compound  space group  system  functional  lowest Γ-point phonon frequency excluding acoustic modes (imaginary reported as negative) [1/cm]
Zr3Ag  Pm-3m, No. 221  -0.5% equibiaxial strain in (001)  PBEsol  106.8
aluminium phosphide  R-3m, No. 166  -  PBE  89.37
MgZnPI  P3m1, No. 156  -  AM05  62.17
aluminum orthophosphate  I-4, No. 82  -  MACE-MPA-0 (machine-learned potential)  106.8